| compound | symmetry | system | functional | surface energy [J/m2] |
|---|---|---|---|---|
| SnGeO4 | P-421m | (201) surface | DFT (r2SCAN) | 1.22 |